First-principles data

[r2SCAN] NiPt3(110) surface in Pmmm, 4.4-Å-thick slab: net magnetic moment = 0.53 μB/atom
[r2SCAN] NbRhO4(100) surface in I4_1md, 10.1-Å-thick slab: work function = 6.16 eV
[r²SCAN+rVV10] Pt5Zr3 in P4/mmm, Y_{Zr} (14-fold site), site fraction 1/12: density of states within about 0.4 eV of the Fermi level = 0.441 states/eV per atom
[HSE06] SrSiH6 in R-3m: computed band gap = 2.90 eV
[PBEsol+D3] SnZn2Se2S2 in P2: median energy of the optical transitions = 4.897 eV
[HSE06] PdTeI in P4_2/mmc, Co_{Pd}, site fraction 1/8: substitution energy = 0.09 eV
[mBEEF] Rb2K4SbBi in P-6m2: computed widest gap near the Fermi level = 0.508 eV, computed gap between filled and empty levels = 0.508 eV
[PBEsol] Al2PAs in P-6m2: bulk modulus = 100 GPa
[r2SCAN] Al2CuRu3(10-10) surface in P-3m1, 10.9-Å-thick slab: work function = 4.70 eV
[vdW-DF2] Nb2ZrHf2S10 in P3m1, Bi_{Nb} (site 1 of 2), site fraction 1/6 (remark: doubtful: it includes the strain energy of another functional's geometry): substitution energy = 2.64 eV
[PBEsol] Sc4AsTe3(100) surface in I4/mmm, 8.5-Å-thick slab (remark: doubtful): density of states within about 0.2 eV of the Fermi level = 0.603 states/eV per atom
[r2SCAN] Cu2RhMg in P4/mmm, v_{Mg} (q = 0), 32-atom host supercell: density of states within about 0.4 eV of the Fermi level = 0.566 states/eV per atom
[r²SCAN+SOC] BaCuGe3 in I4mm: computed band gap = 0.00 eV
[TM] BiIrSc2O8 in Cmmm, v_{O} (q = 0) (next to 1 Bi, 1 Ir and 1 Sc), relative to the pure elements, supercell of 24 atoms (remark: not the ground state; doubtful: it includes the strain energy of another functional's geometry): formation energy = 2.83 eV
[r2SCAN] Sn2GeSi in P-6m2, Sb_{Si}, site fraction 1/8: lattice constant a = 4.321 Å, lattice constant c = 14.13 Å, mean distance from the doped site to its 4 nearest neighbours = 2.779 Å, change in volume per atom = 2.132 %
[HSE06] InGa6Sb7 in P1, neutral Sb vacancy (site 5 of 7), 28-atom cell: computed widest gap near the Fermi level = 0.372 eV, computed gap between filled and empty levels = 0.000 eV
[HSE06] Sn3O4 in P2_1/c, Cu_{Sn} (6-fold site), site fraction 1/12 (remark: doubtful: it includes the strain energy of another functional's geometry): substitution energy = 5.42 eV
[PBEsol] SnGe4S3Te2 in R3m (remark: without LO-TO splitting): highest zone-center phonon frequency = 241 cm-1
[optB86b-vdW] BiCuSrS3(010) surface in P2_1/m, 7.9-Å-thick slab: ionization energy = 4.56 eV
[PBEsol+DMFT] NiPt14V in P4/mmm: largest lasting moment of a d shell in the paramagnet = 0.440 μB, largest instantaneous moment of a d shell = 1.911 μB
[PBEsol] HgCdSSe in Cm, v_{Se} (q = 0) (next to 1 Cd and 3 Hg), relative to the pure elements, supercell of 32 atoms: formation energy = 1.69 eV
[r2SCAN] Mg2TeS in Cm: formation energy = -1.30 eV/atom
[PBEsol] SnCdO3 in P2_1/m, Bi_{Sn}, site fraction 1/6 (remark: doubtful): net spin moment of the cell = 0.125 μB, largest spin moment on one atom = 0.019 μB
[PET-OMAD-S (machine-learned potential)] Nb2W3Mo6 in C2/m: bulk modulus = 247 GPa